Computed values

Q: What does transition-state theory on optB88-vdW//r2SCAN+rVV10 (no better than guessing on published processes) give for the initial uptake of MoCl5 after the inhibitor butanal (100 Pa; a layer with a one-molecule gap in each cell wherever it stays) on bare Mo(110) versus amorphous Si3N4 with 4.3 NH2 and 4.3 NH per nm² (under 10 Pa of precursor) (remark: r2SCAN+rVV10 missed its lab check on sticking probabilities; first steps on ideal surfaces, not a film's selectivity; one patch of a glass that a learned potential made; the limits are for a further step that takes 1 s or no time; the slab has a lower form; this approach missed its lab check on selectivity; uptake on Mo(110) is rough; uptake on Si3N4 may be too high)?
A: The lower limit of the common logarithm of the Mo(110)-to-Si3N4 uptake-rate ratio at 250 °C is -2.9, the lower limit of the common logarithm of the Mo(110)-to-Si3N4 uptake-rate ratio at 400 °C is -4.0, the lower limit of the common logarithm of the Mo(110)-to-Si3N4 uptake-rate ratio at 550 °C is -4.9, the upper estimate of log10 of the uptake rate on Mo(110) relative to Si3N4 at 250 °C is 0.0, the upper estimate of log10 of the uptake rate on Mo(110) relative to Si3N4 at 400 °C is 0.0 and the upper estimate of log10 of the uptake rate on Mo(110) relative to Si3N4 at 550 °C is 0.4.